First-principles data

## WNi<sub>2</sub>Al intermetallic (space group P4/mmm)
r2SCAN results
ρ(300 K): 19.2 micro-ohm cm

## niobium carbide Nb<sub>3</sub>C<sub>2</sub> (space group R-3c)
PBEsol results
ρ(300 K): 41.8 micro-ohm cm

## La<sub>3</sub>NiAl<sub>5</sub> intermetallic (space group P-62m)
PBEsol results
ρ(300 K): 100.1 micro-ohm cm

## HfZrB4 (space group P6/mmm)
r2SCAN results
ρ(300 K): 5.2 micro-ohm cm